First-principles data

* AgPtPd2 in P4/mmm: GGA-PBEsol elastic constant C44 101.0 GPa, Drude plasma energy (mean over directions) 6.529 eV, Drude plasma energy (in the basal plane) 6.318 eV, Drude plasma energy (along c) 6.933 eV, resistivity times mean free path, ρλ (mean over directions) 6.614 10⁻¹⁶ Ω m², resistivity times mean free path, ρλ (in the basal plane) 6.991 10⁻¹⁶ Ω m²
* La2CdCu in P4/mmm: PET-OMat-S (machine-learned potential) elastic constant C44 22.68 GPa, Poisson's ratio (Hill average) 0.319, longitudinal speed of sound in a polycrystal 3.207 km/s, transverse speed of sound in a polycrystal 1.652 km/s, elastic Debye temperature 182.7 K
* Bi2S2Se in R3m: MACE-MPA-0+D3(BJ) (machine-learned potential) elastic constant C44 20.85 GPa, Poisson's ratio (Hill average) 0.303
* BaSrAuP in F-43m: HSE elastic constant C44 16.87 GPa, Poisson's ratio (Hill average) 0.267, longitudinal speed of sound in a polycrystal 3.374 km/s, transverse speed of sound in a polycrystal 1.903 km/s, elastic Debye temperature 205.8 K
* Co4Al3Sn in P4/mmm: MACE-MPA-0 (machine-learned potential) elastic constant C44 104.4 GPa, Poisson's ratio (Hill average) 0.295, longitudinal speed of sound in a polycrystal 6.340 km/s, transverse speed of sound in a polycrystal 3.419 km/s, elastic Debye temperature 490.9 K
* LaY2In in P4/mmm: MACE-MPA-0 (machine-learned potential) elastic constant C44 36.05 GPa, Poisson's ratio (Hill average) 0.280, longitudinal speed of sound in a polycrystal 3.671 km/s, transverse speed of sound in a polycrystal 2.031 km/s, elastic Debye temperature 215.0 K
* MgPt2Cd in I4/mmm: MACE-MPA-0 (machine-learned potential) elastic constant C44 70.89 GPa, Poisson's ratio (Hill average) 0.316, longitudinal speed of sound in a polycrystal 3.957 km/s, transverse speed of sound in a polycrystal 2.052 km/s, elastic Debye temperature 267.1 K
* Pb3ZnSTe3 in R3m: GGA-PBEsol elastic constant C44 18.93 GPa, Poisson's ratio (Hill average) 0.384, longitudinal speed of sound in a polycrystal 2.942 km/s, transverse speed of sound in a polycrystal 1.277 km/s, elastic Debye temperature 140.6 K
* ScInN2 in P-4m2: SevenNet-l3i5 (machine-learned potential) elastic constant C44 59.41 GPa, Poisson's ratio (Hill average) 0.346, longitudinal speed of sound in a polycrystal 6.009 km/s, transverse speed of sound in a polycrystal 2.915 km/s, elastic Debye temperature 393.5 K
* ScTiSnN in P6_3mc: MACE-MPA-0 (machine-learned potential) elastic constant C44 73.16 GPa, Poisson's ratio (Hill average) 0.224, longitudinal speed of sound in a polycrystal 5.851 km/s, transverse speed of sound in a polycrystal 3.491 km/s, elastic Debye temperature 459.8 K
* MgCdZn2Se4 in I-42m: PET-OMAD-S (machine-learned potential) elastic constant C44 27.31 GPa, highest zone-centre vibration of the computed cell 299.3 cm⁻¹, Poisson's ratio (Hill average) 0.336, longitudinal speed of sound in a polycrystal 4.083 km/s, transverse speed of sound in a polycrystal 2.031 km/s, elastic Debye temperature 233.2 K
* HfCuSn in P4/nmm: SevenNet-l3i5 (machine-learned potential) (remark: doubtful: it relaxed to a cell whose proportions differ from the given one's by over 8%) elastic constant C44 11.46 GPa, Poisson's ratio (Hill average) 0.402, longitudinal speed of sound in a polycrystal 3.403 km/s, transverse speed of sound in a polycrystal 1.381 km/s, elastic Debye temperature 174.9 K
* Cu2GaAl2 in P-3m1: SevenNet-l3i5 (machine-learned potential) elastic constant C44 25.89 GPa, Poisson's ratio (Hill average) 0.402, longitudinal speed of sound in a polycrystal 4.817 km/s, transverse speed of sound in a polycrystal 1.948 km/s, elastic Debye temperature 265.5 K
* CdZn5S3Te3 in P3m1: GGA-PBEsol elastic constant C44 18.72 GPa, Poisson's ratio (Hill average) 0.322, longitudinal speed of sound in a polycrystal 4.074 km/s, transverse speed of sound in a polycrystal 2.086 km/s, elastic Debye temperature 240.1 K
* AgIn3P2Se2 in P-4m2: GGA-PBEsol elastic constant C44 26.24 GPa, Poisson's ratio (Hill average) 0.343, longitudinal speed of sound in a polycrystal 4.068 km/s, transverse speed of sound in a polycrystal 1.989 km/s, elastic Debye temperature 223.6 K
* Ba2SrAg in P4/mmm: PET-MAD-S 1.6 (machine-learned potential) elastic constant C44 9.21 GPa, Poisson's ratio (Hill average) 0.245, longitudinal speed of sound in a polycrystal 2.491 km/s, transverse speed of sound in a polycrystal 1.447 km/s, elastic Debye temperature 132.9 K
* LiRuF6 in P312: SevenNet-l3i5+D3(BJ) (machine-learned potential) elastic constant C44 16.83 GPa, Poisson's ratio (Hill average) 0.267, longitudinal speed of sound in a polycrystal 3.820 km/s, transverse speed of sound in a polycrystal 2.152 km/s, elastic Debye temperature 311.0 K
* MgPb3SnS5 in R3m: PET-OMAD-S (machine-learned potential) elastic constant C44 45.95 GPa, Poisson's ratio (Hill average) 0.288, longitudinal speed of sound in a polycrystal 3.834 km/s, transverse speed of sound in a polycrystal 2.091 km/s, elastic Debye temperature 242.2 K
* In7P6Sb in R3m: PET-OMAD-S (machine-learned potential) elastic constant C44 21.42 GPa, Poisson's ratio (Hill average) 0.314, Vickers hardness (empirical estimate) 3.849 GPa, longitudinal speed of sound in a polycrystal 4.355 km/s, transverse speed of sound in a polycrystal 2.266 km/s, elastic Debye temperature 253.1 K
* Mg4GeSiO8 in P3m1: PET-OMAD-S+D3(BJ) (machine-learned potential) elastic constant C44 75.97 GPa, Poisson's ratio (Hill average) 0.263, longitudinal speed of sound in a polycrystal 7.704 km/s, transverse speed of sound in a polycrystal 4.371 km/s, elastic Debye temperature 660.6 K
* FeCo2Pt in P4/mmm: HISS (remark: doubtful: it relaxed to a cell whose proportions differ from the given one's by over 8%) elastic constant C44 83.40 GPa, largest spin moment on one atom 3.504 μB
* InGa4P5 in I-4m2: PET-OMat-S+D3(BJ) (machine-learned potential) elastic constant C44 56.11 GPa, Poisson's ratio (Hill average) 0.262, Vickers hardness (empirical estimate) 6.564 GPa, longitudinal speed of sound in a polycrystal 5.602 km/s, transverse speed of sound in a polycrystal 3.180 km/s, elastic Debye temperature 380.4 K
* Sb6WO12 in R-3: MACE-MPA-0 (machine-learned potential) elastic constant C44 13.85 GPa, highest zone-centre vibration of the computed cell 807.6 cm⁻¹, Poisson's ratio (Hill average) 0.233, longitudinal speed of sound in a polycrystal 2.514 km/s, transverse speed of sound in a polycrystal 1.484 km/s, elastic Debye temperature 188.3 K
* Ba2HfS2Se2 in I4/mmm: PET-OMat-S (machine-learned potential) elastic constant C44 18.06 GPa, Poisson's ratio (Hill average) 0.279, longitudinal speed of sound in a polycrystal 4.015 km/s, transverse speed of sound in a polycrystal 2.222 km/s, elastic Debye temperature 239.2 K
* In5As4Sb in I-4m2: GGA-PBEsol elastic constant C44 32.43 GPa, Poisson's ratio (Hill average) 0.297, Vickers hardness (empirical estimate) 3.719 GPa, longitudinal speed of sound in a polycrystal 3.898 km/s, transverse speed of sound in a polycrystal 2.094 km/s, elastic Debye temperature 225.4 K
* VCu2 in P6/mmm: SevenNet-0 (machine-learned potential) elastic constant C44 53.79 GPa, Poisson's ratio (Hill average) 0.320, longitudinal speed of sound in a polycrystal 5.705 km/s, transverse speed of sound in a polycrystal 2.935 km/s, elastic Debye temperature 424.9 K
* CaIrPtSi2 in I-4m2: MACE-MPA-0 (machine-learned potential) elastic constant C44 44.67 GPa, Poisson's ratio (Hill average) 0.333, longitudinal speed of sound in a polycrystal 4.234 km/s, transverse speed of sound in a polycrystal 2.120 km/s, elastic Debye temperature 274.9 K
* LiInP in P-3m1: PET-OMat-S (machine-learned potential) elastic constant C44 27.38 GPa, Poisson's ratio (Hill average) 0.226, longitudinal speed of sound in a polycrystal 4.690 km/s, transverse speed of sound in a polycrystal 2.789 km/s, elastic Debye temperature 331.4 K
* Zr3TiIn2C2 in P3m1: PET-MAD-S 1.6 (machine-learned potential) elastic constant C44 68.18 GPa, Poisson's ratio (Hill average) 0.197, longitudinal speed of sound in a polycrystal 5.475 km/s, transverse speed of sound in a polycrystal 3.362 km/s, elastic Debye temperature 424.7 K
* Cd3Be2SeTe4 in I-4m2: PET-OMat-S+D3(BJ) (machine-learned potential) elastic constant C44 19.00 GPa, Poisson's ratio (Hill average) 0.340, longitudinal speed of sound in a polycrystal 3.591 km/s, transverse speed of sound in a polycrystal 1.770 km/s, elastic Debye temperature 195.4 K
* reidite (ZrSiO4) in I4_1/a: PET-OMAD-S (machine-learned potential) elastic constant C44 91.39 GPa, highest zone-centre vibration of the computed cell 866.8 cm⁻¹, Poisson's ratio (Hill average) 0.303, longitudinal speed of sound in a polycrystal 8.530 km/s, transverse speed of sound in a polycrystal 4.536 km/s, elastic Debye temperature 705.7 K; vs measured: ZrSiO4 (zircon (metamict)): transverse speed of sound = 4.086 km/s (298 K, metamict, radiation-damaged; Hill average, ultrasonic pulse); ZrSiO4 (zircon, I41/amd): Poisson's ratio = 0.25 (298 K), Debye temperature = 725 K (derived from elastic constants); ZrSiO4 (zircon, metamict): longitudinal speed of sound = 8.308 km/s (single crystal, 298 K, metamict (radiation-damaged), Hill average from single-crystal elastic constants, ultrasonic pulse)
* Mg3Co2Ga in P4/mmm: SevenNet-l3i5 (machine-learned potential) elastic constant C44 35.70 GPa, Poisson's ratio (Hill average) 0.353, longitudinal speed of sound in a polycrystal 4.558 km/s, transverse speed of sound in a polycrystal 2.170 km/s, elastic Debye temperature 286.9 K